Computed values

crystal; symmetry; case; theory; remark; net spin moment [Bohr magnetons per atom]; observed
NaTbO2; I41/amd; +1% biaxial strain in the (001) plane, other dimensions held; HISS; -; 1.50; -
rhombohedral NiF3; R-3c; -; BLYP; -; 0.25; -
Au₈TiZrSc₂; I4/mmm; -; r²SCAN; -; 0.09; -
PRhF₆; R3̄; -; PBEsol+SOC; -; 0.25; -
Fe₃Si₄; I4/mmm; -; GGA-PBEsol; -; 0.28; -
HfNbMn2; P4/mmm; -; GGA-PBEsol; -; 0.09; -
Mn2As; P4/nmm; -; LAK; -; 2.54; -
MnLaAsO₆; P312; -; MS0; -; 0.33; -
Cu₂PdCoN; P4/mmm; (001) biaxial strain, ε∥ = -4.5%, ε⊥ = 0; r²SCAN; -; 0.36; -
CuAl2-type Fe₂B; -; -; GGA-PBEsol; -; 1.08; saturation moment per atom = 1.27 μB (0 K, absolute saturation)
GaFe₃Ge₂; Cmmm; -; HISS; -; 1.30; -
Gd₆TeO₁₂; R3̄; -; HISS; -; 2.21; -
Ru₂VZr; P4/mmm; constrained to the ZrTaRu₂ lattice; DFT-LDA; doubtful; 0.00; -
FeLiF₆; R3̄; +3.6% shear, axes [0001] and [112̄0]; GGA-PBEsol; -; 0.38; -
PdNiSb; F-43m; on the lattice of AuNiSb; GGA-PBEsol; -; 0.00; -
FeCr2SnO6; R3; -; HSE; -; 0.20; -